Ca₂AuSb in Fm-3m, no. 225 by r2SCAN+rVV10 -> average QTAIM charge of Ca 1.40 e, average QTAIM charge of Au -1.22 e, average QTAIM charge of Sb -1.58 e
NaMnF₄ in P2₁/c, no. 14 by r2SCAN+U -> average QTAIM charge of Na 0.91 e, average QTAIM charge of Mn 2.05 e, average QTAIM charge of F -0.74 e
HoScS₃ in Pnma, no. 62 by r2SCAN meta-GGA -> average QTAIM charge of Ho 2.00 e, average QTAIM charge of Sc 1.87 e, average QTAIM charge of S -1.29 e
CuN₄S₄Cl₂ in Pnma, no. 62 by r2SCAN+rVV10 -> average QTAIM charge of Cu 1.03 e, average QTAIM charge of N -1.43 e, average QTAIM charge of S 1.43 e, average QTAIM charge of Cl -0.52 e
CsRb₂CaBr₅ in Immm, no. 71 by r2SCAN+rVV10 -> average QTAIM charge of Cs 0.88 e, average QTAIM charge of Rb 0.85 e, average QTAIM charge of Ca 1.54 e, average QTAIM charge of Br -0.82 e
Ti₅CuZn₂ in I4/mmm, no. 139 by r2SCAN meta-GGA -> average QTAIM charge of Ti 0.75 e, average QTAIM charge of Cu -1.75 e, average QTAIM charge of Zn -0.99 e
MgZr₆Zn in Pm-3, no. 200 by r2SCAN meta-GGA -> average QTAIM charge of Mg 1.40 e, average QTAIM charge of Zr 0.01 e, average QTAIM charge of Zn -1.49 e
NpSeBr9 in P21/m by r2SCAN+rVV10 -> average QTAIM charge of Np 2.13 e, average QTAIM charge of Se 0.81 e, average QTAIM charge of Br -0.33 e
Y2Ir3Si in R-3m by r2SCAN meta-GGA -> average QTAIM charge of Y 1.68 e, average QTAIM charge of Ir -1.30 e, average QTAIM charge of Si 0.55 e
NpOS in P4/nmm, no. 129 by r2SCAN meta-GGA -> average QTAIM charge of Np 2.32 e, average QTAIM charge of O -1.24 e, average QTAIM charge of S -1.07 e
YbO in Fm-3m by r2SCAN meta-GGA -> average QTAIM charge of Yb 1.52 e, average QTAIM charge of O -1.52 e
YSc₅Se₆ in C2/m, no. 12 by r2SCAN meta-GGA -> average QTAIM charge of Y 1.69 e, average QTAIM charge of Sc 1.57 e, average QTAIM charge of Se -1.59 e
Ru5Ir in Cm by r2SCAN meta-GGA -> average QTAIM charge of Ru 0.07 e, average QTAIM charge of Ir -0.35 e
Sr₂Ca₂Ga₃ in C2/m, no. 12 by r2SCAN meta-GGA -> average QTAIM charge of Sr 1.19 e, average QTAIM charge of Ca 1.27 e, average QTAIM charge of Ga -1.64 e
TlInCr₂O₈ in P-3m1, no. 164 by r2SCAN meta-GGA -> average QTAIM charge of Tl 0.92 e, average QTAIM charge of In 2.14 e, average QTAIM charge of Cr 2.22 e, average QTAIM charge of O -0.94 e
Sr(H₂S)(SH)₂ in Pmc2₁, no. 26 by r2SCAN+rVV10 -> average QTAIM charge of Sr 1.57 e, average QTAIM charge of H 0.04 e, average QTAIM charge of S -0.57 e
Mg₂PtAg in P4/mmm, no. 123 by r2SCAN meta-GGA -> average QTAIM charge of Mg 1.60 e, average QTAIM charge of Pt -2.00 e, average QTAIM charge of Ag -1.19 e
AgGaI2Br2 in P1 by r2SCAN+rVV10 -> average QTAIM charge of Ag 0.41 e, average QTAIM charge of Ga 1.22 e, average QTAIM charge of I -0.32 e, average QTAIM charge of Br -0.49 e
PdS2 in C2/m by r2SCAN+rVV10 -> average QTAIM charge of Pd 0.40 e, average QTAIM charge of S -0.20 e
TlZnPO4 in P21 by r2SCAN meta-GGA -> average QTAIM charge of Tl 0.84 e, average QTAIM charge of Zn 1.39 e, average QTAIM charge of P 3.87 e, average QTAIM charge of O -1.52 e
Mg4Rh5Sn in P4/mmm by r2SCAN meta-GGA -> average QTAIM charge of Mg 1.59 e, average QTAIM charge of Rh -1.42 e, average QTAIM charge of Sn 0.75 e
MnTeO4 in Cmmm by r2SCAN+U -> average QTAIM charge of Mn 1.66 e, average QTAIM charge of Te 3.26 e, average QTAIM charge of O -1.23 e
CsV₃O₆(TeO₃)₂ in P6₃, no. 173 by r2SCAN meta-GGA -> average QTAIM charge of Cs 0.92 e, average QTAIM charge of V 2.32 e, average QTAIM charge of Te 2.44 e, average QTAIM charge of O -1.06 e
CaZnAl₃ in I-4m2, no. 119 by r2SCAN meta-GGA -> average QTAIM charge of Ca 1.36 e, average QTAIM charge of Zn -0.81 e